## Nb₂O₃ (R3̄), 600 K
DFT (r2SCAN) results
frequency below which phonons contribute 50% of κ_L in 100 nm grains: 75 1/cm
frequency below which phonons contribute 90% of κ_L in 100 nm grains: 190 1/cm

## Pt₃Sr₂O₈ (C2/m)
r2SCAN + spin-orbit coupling results
remark: The undoped crystal's own electrons and holes change the coefficient by 10 μV/K or more up to 10¹⁸ per cm³ at 900 K, and the second set's often at heavier doping and lower temperature too. Those values hang on the gap, and on giving electrons and holes the same relaxation time. r2SCAN usually makes a gap too narrow. HSE06 gives these bands a gap of 2.90 eV
undoped electrical conductivity over relaxation time at 900 K: 0.0010 ×10¹⁸ per Ω m s

## In₂Ag₂TeS₃ (C2)
r2SCAN+rVV10 and r2SCAN results
remark: signs depend on the cell's orientation
piezoelectric modulus d14: 1.0 pC/N
piezoelectric modulus d16: -11.7 pC/N
piezoelectric modulus d21: -6.8 pC/N
piezoelectric modulus d22: -1.9 pC/N
piezoelectric modulus d23: 7.0 pC/N
piezoelectric modulus d25: 6.0 pC/N

## kesterite ZnCu₂SiSe₄
DFT (r2SCAN) results
shortest Si–Se distance: 2.31 Å
shortest Cu–Se distance: 2.40 Å
shortest Zn–Se distance: 2.45 Å

## HfZrGe2O8 (I-4m2)
DFT (r2SCAN) results
rms atomic displacement of hafnium per Cartesian direction at 298 K: 0.054 Å
rms atomic displacement of zirconium per Cartesian direction at 298 K: 0.055 Å
rms atomic displacement of germanium per Cartesian direction at 298 K: 0.056 Å
rms atomic displacement of oxygen per Cartesian direction at 298 K: 0.080 Å

## CsLi₂O₃H₃ (P2₁/m)
hybrid DFT (HSE06) results
optical dielectric constant: 2.48
refr. index: 1.58
optical anisotropy Δn: 0.008
optical reflectivity at photon energies below E_g: 0.050
electronic polarisability: 8.06 Å³ per formula unit

## NaAgO (I4/mmm)
DFT (r2SCAN) results
highest polar LO phonon frequency: 551 1/cm

## PaCl₄ (I4₁/amd)
r2SCAN+rVV10 and HSE06 results
strongest IR peak position: 223 1/cm
band strength A of the most intense IR absorption: 669 km/mol
total IR intensity: 1312 km/mol
highest polar LO phonon frequency: 308 1/cm